Simulation summary

A Gd substitutional on Hf in ZrHfO4 [Cmmm] was studied in DD-RSH-CAM, where its distance of the Gd atom from the lattice site, charge +1 equals 0.04 Å.